{"compound": "CdInAlO4", "space_group": "R3m, rhombohedral", "method": "PBE", "elastic Debye temperature [K]": 368.3}
{"compound": "SnPb3Se4", "system": "two-dimensional structure", "method": "MACE-MPA-0 (machine-learned potential)", "formation energy [eV per atom]": -0.48}
{"compound": "(10-10)-oriented LiI surface", "space_group": "P6_3mc, hexagonal", "system": "thickness t = 7.9 Å", "method": "TPSS", "remark": "doubtful: it includes the strain energy of another functional's geometry", "surface energy [J/m²]": 0.10}
{"compound": "(10-10)-oriented Sc2YN3 surface", "space_group": "P-3m1, trigonal", "system": "thickness t = 5.6 Å", "method": "PBE", "work function [eV]": 3.71}
{"compound": "YSc5N6", "space_group": "P2/m", "system": "neutral Sc vacancy (site 1 of 3), 24-atom cell", "method": "r2SCAN", "mean outward shift of the defect site's first shell of neighbours [Å]": 0.170, "largest shift of a host atom [Å]": 0.191}
{"compound": "CdO", "space_group": "Fm-3m", "system": "(001) surface, 21.5 Å film", "method": "r2SCAN", "remark": "doubtful: it includes the strain energy of another functional's geometry", "surface energy [J/m²]": 0.84, "measured": "CdO (Fm-3m): mean surface energy = 0.5 J/m² (rough surface enthalpy from heat of dissolution of powder, heat of solution calorimetry)"}
{"compound": "ordered Sb2Se0.5Te2.5", "space_group": "C2/m, monoclinic", "method": "rev-vdW-DF2", "volume [Å³ per atom]": 31.8}
{"compound": "CoCuSi2", "space_group": "Pmn2_1, orthorhombic", "method": "PBE", "volume [Å³ per atom]": 12.6}